Computed values

CsRbCd2P2 [P-3m1], (11-20) facet, 8.8 Å film | DFT (PBEsol) | ionization energy 3.51 eV
Y2SbTe [R-3m], (11-20) surface, 4.3 Å film | DFT (r2SCAN) | N(E) within ~0.2 eV of EF 0.721 states/eV per atom
MgTi [P4/nmm], (101) facet, 16.4 Å film | r2SCAN+rVV10 | electron work function 3.68 eV
LaPdGaAl [R3m] | DFT (PBEsol) (remark: without LO-TO splitting) | top zone-centre optical mode 296 cm-1
ZrTiSi [I4/mmm] | r2SCAN+SOC | volume per atom 17.6 Å³ per atom
BaIrPtGa2 [P4/nmm] | PET-OMat-S (machine-learned potential) | c44 35.52 GPa | Hill-averaged Poisson ratio 0.322 | aggregate compressional wave velocity VP 3.407 km/s | transverse sound velocity vt of the polycrystalline aggregate 1.747 km/s | Debye characteristic temperature from elastic data 210.2 K
Hf3ZrC2N2 [R3m], neutral vacancy on the C sublattice (next to 6 Hf), 32-atom cell, from the pure elements | r2SCAN+SOC | defect formation enthalpy ΔHf 2.47 eV
Sr2PtIn6 [P-3m1], (10-10) facet, 22.8 Å film | DFT (PBEsol) | electron work function 3.15 eV
TaNbIn [I4mm], neutral Nb-on-Ta antisite, 27-atom cell | DFT (r2SCAN) | average outward breathing displacement of the defect's nearest neighbours 0.001 Å | greatest distance moved by any host atom 0.006 Å
NbCuAl [I4mm], (110) surface, 16.2 Å film | DFT (PBEsol) | electron work function 4.25 eV
Zr4CoPt [I422], (100) facet, 13.0 Å film | hybrid DFT (HSE06) | N(E) within ~0.2 eV of EF 0.888 states/eV per atom
MnAu2Ag [I-4m2], (100) surface, 4.0 Å film | TASK | electron work function 4.14 eV
Rb2NbBr2I4 [C2/m] | DFT (PBEsol) | N(E) within ~0.4 eV of EF 0.735 states/eV per atom
Y3SbO7 [Cmcm], Sb-site Ge, 1 in 4 | RS-DDH | computed widest band gap in the vicinity of the Fermi level 4.375 eV | computed HOMO-LUMO energy gap ΔEHL 1.368 eV | total magnetization of the cell 1 Bohr magnetons | maximum local spin moment 0.221 Bohr magnetons
Cu2In3Ga [P-4m2], In-site Ag (site 2 of 3), 1 in 12 | MS-B86bl | N(E) within ~0.4 eV of EF 0.329 states/eV per atom
CaMg5Ga2 [Immm], Ga-site Si, 1 in 6 | MS-B86bl | N(E) within ~0.4 eV of EF 0.362 states/eV per atom